Calculations on the (010) surface of ordered Mg0.5Hg0.5S (Cm) (film thickness 8.2 Å) with SCAN+rVV10 (remark: doubtful: it includes the strain energy of another functional's geometry) yield a surface energy per unit area of 0.52 J/m².
Calculations on the (100) surface of Pt2AgZn2 (P4/mbm) (11.0 Å film) with r2SCAN+SOC yield a surface energy per unit area of 1.63 J/m².
Calculations on the (100) surface of BaCrO4 (I41/amd) (11.7 Å film) with PBEsol yield a surface energy per unit area of 0.23 J/m².
With WC, we obtain for the (001) surface of tetragonal caesium perrhenate (I41/amd) (film thickness 14.7 Å) (remark: doubtful: it includes the strain energy of another functional's geometry) a surface energy per unit area of 0.11 J/m².
With r2SCAN, we obtain for the (010) surface of ScLaC (Pmmn) (film thickness 4.6 Å) a surface energy per unit area of 0.94 J/m².
With r2SCAN, we obtain for the (010) surface of Sn2Te5 (C2/m) (film thickness 4.3 Å) a surface energy per unit area of 0.25 J/m².
With r2SCAN, we obtain for the (110) surface of CoRuSc2 (Fm-3m) (film thickness 6.6 Å) a surface energy per unit area of 2.17 J/m².
With r2SCAN, we obtain for the (110) surface of WTiO4 (Pmc21) (3.6 Å film) a surface energy per unit area of 0.47 J/m².
With HSE12s, we obtain for the (110) surface of Sc2HfIn3 (P4/mmm) (4.5 Å film) (remark: doubtful: it includes the strain energy of another functional's geometry) a surface energy per unit area of 1.15 J/m².
Calculations on the (010) surface of KTlCdSnTe4 (I222) (16.8 Å film) with HSE06 yield a surface energy per unit area of 0.13 J/m².
With optB88-vdW, we obtain for the (110) surface of K3ReH6 (Fm-3m) (9.0 Å film) (remark: doubtful: it includes the strain energy of another functional's geometry) a surface energy per unit area of 0.56 J/m².
Calculations on the (11-20) surface of CdScCsBr6 (P312) (film thickness 14.0 Å) with r2SCAN (remark: doubtful: it includes the strain energy of another functional's geometry) yield a surface energy per unit area of 0.14 J/m².
With r2SCAN, we obtain for the (010) surface of HgMg2S3 (Fdd2) (film thickness 12.1 Å) a surface energy per unit area of 0.47 J/m².
With optB88-vdW, we obtain for the (11-20) surface of Cd3Mg2S4Te (R3m) (film thickness 6.3 Å) (remark: doubtful: it includes the strain energy of another functional's geometry) a surface energy per unit area of 0.59 J/m².
Calculations on the (101) surface of SrCa2Au3 (P4/mmm) (13.8 Å film) with PBEsol yield a surface energy per unit area of 0.89 J/m².
With PBEsol, we obtain for the (100) surface of FrGaP (Immm) (5.8 Å film) a surface energy per unit area of 0.63 J/m².